Computed values

## MgCuAs [P3m1]
MACE-MPA-0 (machine-learned potential) results
ΔE$_{f}$: -0.31 eV atom⁻¹